Simulation summary

tetragonal Na2RuO2Cl4 [No. 139] | r2SCAN (remark: doubtful: two programs disagree under PBEsol) | lowest zone-center optical phonon frequency (negative if imaginary): -112.7 1/cm
cubic BeZn3Te4 [No. 215], +1.5% biaxial strain in the (111) plane | PBEsol+D3(BJ) | lowest zone-center optical phonon frequency (negative if imaginary): 53.92 1/cm | average ε∞: 8.620 | n_avg (long-wavelength limit, mean over directions): 2.936 | optical birefringence (extraordinary minus ordinary): -0.031
trigonal Hg3Ga3S3Te2Se [No. 157] | r2SCAN+D3(BJ) | lowest zone-center optical phonon frequency (negative if imaginary): -63.93 1/cm
tetragonal Ti5Pd3 [No. 123] | PBEsol | lowest zone-center optical phonon frequency (negative if imaginary): 67.66 1/cm
orthorhombic ordered Co2Si0.5Ge0.5 [No. 74] | PBEsol | lowest zone-center optical phonon frequency (negative if imaginary): 84.74 1/cm
Ta2TiCo9 [P-3m1], -1.5% biaxial strain in the (0001) plane | EAM (force field) | lowest zone-center optical phonon frequency (negative if imaginary): 88.90 1/cm
tetragonal Co4Ni4AsP3 [No. 107], at 2.5 GPa | PET-OMAD-S (machine-learned potential) | lowest zone-center optical phonon frequency (negative if imaginary): 59.88 1/cm
tetragonal Na2TlTaSe4 [No. 121] | r2SCAN | lowest zone-center optical phonon frequency (negative if imaginary): 29.57 1/cm | average ε∞: 5.939 | n_avg (long-wavelength limit, mean over directions): 2.437 | optical birefringence (extraordinary minus ordinary): 0.142
hexagonal Zn2InN [No. 194] | PBEsol | lowest zone-center optical phonon frequency (negative if imaginary): -34.78 1/cm
rhombohedral ordered Mg0.25Cd0.75S [No. 160], -4.5% biaxial strain in the (10-10) plane, other dimensions held | HISS | lowest zone-center optical phonon frequency (negative if imaginary): 29.40 1/cm
hexagonal Sb2Te [No. 164] | LDA | lowest zone-center optical phonon frequency (negative if imaginary): 35.18 1/cm
MgCdHg3S5 [R3m] | HSE06 | lowest zone-center optical phonon frequency (negative if imaginary): 22.04 1/cm
Sc3Ni2Hg [P4/mmm] | HSE06 | lowest zone-center optical phonon frequency (negative if imaginary): 66.54 1/cm
Ba2Au [Amm2] | PET-OMat-S (machine-learned potential) | lowest zone-center optical phonon frequency (negative if imaginary): 47.86 1/cm
NiAs-type SnCu [P63/mmc], +2% biaxial strain in the (0001) plane, other dimensions held | HSE06 | lowest zone-center optical phonon frequency (negative if imaginary): 91.15 1/cm
rhombohedral Sc2YAl2N5 [No. 160], +3% biaxial strain in the (0001) plane | PET-OMat-S+D3(BJ) (machine-learned potential) | lowest zone-center optical phonon frequency (negative if imaginary): 108.7 1/cm
Ag2Te2S [C2/m] | r2SCAN | lowest zone-center optical phonon frequency (negative if imaginary): 28.51 1/cm
chalcopyrite ZnGeP2 [I-42d] | LDA | lowest zone-center optical phonon frequency (negative if imaginary): 99.53 1/cm
monoclinic AuTlBr4 [No. 12], -1.5% biaxial strain in the (010) plane | r2SCAN+rVV10 | lowest zone-center optical phonon frequency (negative if imaginary): 40.34 1/cm
rock-salt YN [Fm-3m], -3% uniaxial strain along [001] | HSE06 | lowest zone-center optical phonon frequency (negative if imaginary): 147.1 1/cm
orthorhombic InGa3P3As [No. 38], +1% uniaxial strain along [001] | MACE-MPA-0+D3(BJ) (machine-learned potential) | lowest zone-center optical phonon frequency (negative if imaginary): 62.69 1/cm
GaAl6BN8 [F-43m], at 4.5 GPa | r2SCAN | lowest zone-center optical phonon frequency (negative if imaginary): 201.6 1/cm | lattice thermal conductivity (κxx + κyy + κzz)/3 at 300 K: 41.21 W/m·K | average κL at 300 K (isotopically pure): 42.28 W/m·K
tetragonal ScInAl2N4 [No. 115], at 15 GPa | PBEsol | lowest zone-center optical phonon frequency (negative if imaginary): 106.9 1/cm | lattice thermal conductivity (κxx + κyy + κzz)/3 at 300 K: 55.86 W/m·K | κ_lat ⊥ c at 300 K: 75.09 W/m·K | lattice thermal conductivity κL along c at 300 K: 17.40 W/m·K | average κL at 300 K (isotopically pure): 56.04 W/m·K
hexagonal Mo4C2SiGe [No. 187] | HSE06 | lowest zone-center optical phonon frequency (negative if imaginary): 78.57 1/cm